First-principles data

DFT (PBEsol) run on Σ21 (4-21)[11-2] symmetric tilt grain boundary in rock-salt ZrN (remark: not checked against measurements) finished: grain boundary energy = 2.443 J/m²
r2SCAN meta-GGA run on MnP-type NiSi 78° (5 1 3)/(-5 2 1) asymmetric GB (remark: not checked against measurements) finished: grain boundary energy = 0.98 J/m²
r2SCAN meta-GGA run on Σ55 (756)[11-2] symmetric tilt grain boundary in fcc Ir (remark: this method missed its lab check) finished: grain boundary energy = 1.562 J/m², excess volume per area = 0.27 Å
r2SCAN meta-GGA run on the Σ77 (8-23)[11-2] symmetric tilt grain boundary in fcc Rh (remark: this method missed its lab check; a lower structure may exist) finished: grain boundary energy = 1.426 J/m², excess volume per area = 0.30 Å